{"formula": "BiAl2S4", "sg": "P4/nnc", "xc": "r2SCAN+rVV10", "shear modulus of elasticity [GPa]": 23, "elastic modulus (E) [GPa]": 55}